Calculated properties

We ran DFT (r2SCAN) on the (100) facet of PuWC2 (plutonium tungsten carbide) in Pnma, no. 62 (top layer C, then C and PuW) and found that its outer atoms move out from slab middle (C) is -0.21 Å.

We ran DFT (r2SCAN) on the (101) Al4BaSb2O12 surface in I4/m, no. 87 (top layer Al, then 2 O, from the bulk band edges) and found that its ionization potential is 6.34 eV.

We ran r²SCAN+rVV10 with HSE06 band edges on a tungsten vacancy in 2H-WSe2 (in the growth that favours it most) and found that its formation energy with Fermi level at valence band top (charge +2) is 4.33 eV, its formation energy with Fermi level at valence band top (charge +1) is 3.69 eV, its formation energy with Fermi level at valence band top (charge 0) is 3.67 eV, its formation energy with Fermi level at valence band top (charge -1) is 4.18 eV, its formation energy with Fermi level at valence band top (charge -2) is 5.10 eV and its formation energy with Fermi level at valence band top (charge -3) is 6.58 eV.

We ran DFT (r2SCAN) on Gd3RuO7 (gadolinium ruthenium oxide) in Cmc2_1, no. 36 and found that its magnetic moment is 0.64 μB/atom.

We ran hybrid DFT (HSE06) on the (011) facet of La7GdO12 (lanthanum gadolinium oxide) in I2_12_12_1, no. 24 (top layer LaO2, then O, 2 La, O, LaO2 and Gd, from the bulk band edges) and found that its ionization potential is 5.03 eV.

When LiPaI4 (lithium protactinium iodide) in C2/m, no. 12 is calculated with r²SCAN+rVV10, the calculated layer band gap is 0.56 eV, the calculated layer least direct gap within one spin is 0.57 eV and the calculated layer band gap with spin-orbit coupling is 0.39 eV.

We ran r²SCAN+U on the (001) facet of CaCrF5 (calcium chromium fluoride) in C2/c, no. 15 (top layer a half layer of CaF, then F) and found that its surface energy is 0.88 J/m2.

We ran hybrid DFT (HSE06) on the (0001) surface of CaZn2Sb2 in P-3m1 (ending in Zn over Sb, from the bulk band edges) and found that its ionization potential is 4.40 eV.

We ran DD-RSH-CAM on the hydrogen interstitial in Sr4Se3S in R-3m, no. 166 and found that its transition level above valence band (+1/-1) is 2.35 eV and its transition level below conduction band (+1/-1) is 1.43 eV.

We ran r²SCAN+U on the (103) facet of Ca3Mn2O6 (calcium manganese oxide) in I4/mmm, no. 139 (top layer Ca, then 2 O) and found that its surface energy is 1.16 J/m2.

When indium at a substitutional site in Si (in the growth that favours it most) is calculated with r²SCAN with HSE06 band edges (remark: further charges may be stable), the formation energy with Fermi level in mid gap is 1.45 eV.

When Eu on W's site in W2SeS3 in Pm (site 1a at 0 0 0) is calculated with r²SCAN+rVV10 with HSE06 band edges, the zero phonon line (electron capture at charge -1) is 0.85 eV, the relaxation energy (electron capture at charge -1) is 0.02 eV, the emission peak if radiative (electron capture at charge -1) is 0.83 eV and the emission width at 300 K (electron capture at charge -1) is 0.08 eV.

When the (150) facet of V2MoO8 (vanadium molybdenum oxide) in Cmm2, no. 35 (top layer a half layer of O, then O) is calculated with r²SCAN+rVV10, the surface energy is 0.51 J/m2.

We ran r²SCAN with HSE06 band edges on O vacancy in tetragonal SrTiO3 in I4/mcm (site 4a at 0 0 0.25, in the growth that favours it most) (remark: further charges may be stable; By its imaginary polar vibration the perfect crystal would distort at 0 K, and these numbers are for the undistorted form) and found that its formation energy with Fermi level at valence band top (charge +2) is -6.44 eV, its formation energy with Fermi level at valence band top (charge +1) is -3.05 eV and its formation energy with Fermi level at valence band top (charge 0) is 0.33 eV.

When an aluminum vacancy in In3AlSb4 (indium aluminum antimonide) in P-43m, no. 215 (in the growth that favours it most) is calculated with r²SCAN+rVV10 with HSE06 band edges, the formation energy with Fermi level at valence band top (charge -3) is 3.44 eV.

We ran r²SCAN with HSE06 band edges on Nb on Si's site in Mg2Si2AsP3 in C2 and found that its zero phonon line (electron capture at charge +1) is 0.97 eV, its relaxation energy (electron capture at charge +1) is 0.14 eV, its mean phonon energy (electron capture at charge +1) is 37 meV, its lower bound on the Huang Rhys factor (electron capture at charge +1) is 3.7, its classical barrier to nonradiative capture (electron capture at charge +1) is 1.26 eV and its emission peak if radiative (electron capture at charge +1) is 0.83 eV.

We ran r²SCAN with HSE06 band edges on substitutional magnesium on the lithium site in LiBeP (lithium beryllium phosphide) in P4/nmm, no. 129 (in the growth that favours it most) and found that its formation energy with Fermi level at valence band top (charge +1) is -0.30 eV and its formation energy with Fermi level at valence band top (charge 0) is 1.44 eV.

We ran r²SCAN on a learned potential's paths on sulfur vacancy hopping in InS (indium sulfide) in Pnnm, no. 58 (ion charge: -2, path: the easiest that leads in all three directions) and found that its migration barrier in all three directions is 1.29 eV.

We ran hybrid DFT (HSE06) on N on O's site next to a vacancy of Zn in wurtzite ZnO in P63mc (remark: N_O–v_Zn(+3) can rearrange into a lower defect; N_O–v_Zn can rearrange into a lower defect) and found that its transition level above valence band (+3/+1) is 1.20 eV and its transition level below conduction band (+3/+1) is 1.33 eV.

We ran DFT (r2SCAN) on the (100) facet of La5Ir2O12 (lanthanum iridium oxide) in C2/m, no. 12 (top layer 2 La, then 4 O) and found that its outer atoms move out from slab middle (La) is -0.25 Å.

We ran r²SCAN with HSE06 band edges on the hydrogen interstitial in half-Heusler BiCoZr (in the growth that favours it most) (remark: further charges may be stable) and found that its formation energy with Fermi level at valence band top (charge +1) is 0.43 eV and its formation energy with Fermi level at valence band top (charge -1) is 2.87 eV.

When dilute substitutional vanadium on the niobium site in B1 NbC is calculated with DFT (r2SCAN) (remark: with a chemical potential of -1.29 eV for the replaced atom), the heat of solution from its element is -0.75 eV.

We ran DFT (r2SCAN) on a random solid solution of (TaxRu1−x)2O5 (x = 0.875) in C2/c, no. 15 and found that its formation energy is -2.81 eV/atom.

We ran DFT (r2SCAN) on a random solid solution of Sc3.75Mn1.25Ge3 in P6_3/mcm, no. 193 and found that its mean sizes of spin moments in atomic spheres (Mn) is 3.98 μB and its mean sizes of spin moments in atomic spheres (Sc) is 0.06 μB.